InGaZnO4 in a low-density amorphous state at 5.24 g/cm³, O atom (bonded to 1 In, 1 Ga and 1 Zn; 3.76 Å from the defect) at interstitial H (charge +1; as a hydroxyl; nearest metals Ga at 2.5 Å, Zn at 2.7 Å, In at 2.9 Å, Ga at 3.0 Å and In at 3.0 Å) by LAK on r2SCAN geometries (remark: such values missed their lab check; a learned potential made the glass) => electric quadrupole coupling constant C_Q of the O-17 nucleus 4.36 MHz